We ran r2SCAN + SOC on conduction electrons in beta-As<sub>2</sub>Te<sub>3</sub> [#166] (remark: The undoped crystal's own electrons and holes change the coefficient by 10 μV/K or more up to 10¹⁸ per cm³ at 300 K, up to 10¹⁹ at 600 K and up to 10²⁰ at 900 K, and the second set's often at heavier doping and lower temperature too. Those values hang on the gap, and on giving electrons and holes the same relaxation time. r2SCAN usually makes a gap too narrow. HSE06 gives these bands a gap of 0.38 eV) and found that its maximum PF/τ at room temperature is 19 ×10¹⁰ W/(m K² s).
When RuZn<sub>2</sub> intermetallic [#141] is calculated with r2SCAN + SOC, the magnetic anisotropy energy density is -1.11 MJ/m³ and the magnetocrystalline energy is -0.28 meV per magnetic atom.
We ran r²SCAN on NaFeIO6 [P312] and found that its net magnetic moment μ is 0.22 Bohr magnetons per atom.
We ran r2SCAN + SOC on CaY<sub>3</sub>Ni<sub>14</sub> intermetallic [#160] and found that its magnetic anisotropy energy density is 0.020 MJ/m³ and its magnetocrystalline energy is 0.0024 meV per magnetic atom.